Calculated properties

Task: estimate the SCAN result for a neutral Ca vacancy in CaPtPdGa2 in I-4m2 (25-atom cell).
Answer: density of states within about 0.4 eV of the Fermi energy 0.435 states/eV per atom

Task: estimate the rMS-RPBEl result for a 2D form of TaHf2S3Te3 in No. 8 (2-layer).
Answer: density of states within about 0.2 eV of the Fermi energy 0.412 states/eV per atom